Formula; Space group; Functional; Remark; Highest-frequency Γ mode without LO–TO splitting [cm-1]
orthorhombic Sr2HfTiO6; Amm2; MACE-MPA-0 (machine-learned potential); without LO-TO splitting; 778